According to HSE06 hybrid DFT, a germanium dangling bond with three silicon neighbors near the interface between SiO$_{2}$ and relaxed Si$_{0.75}$Ge$_{0.25}$(001) (0.5 Å into the Si0.75Ge0.25 from interface 2, total charge 0, reaction: Ge• + H2O → Ge-OH + H) (remark: one path at one site in one model; the released atom ends up bonded, not free; an end point may not be fully relaxed; the path dips below its start; the reactants have a lower arrangement; not checked against measurements) has an energy barrier from the initial state to the transition state of 1.02 eV and a reaction energy of 0.33 eV.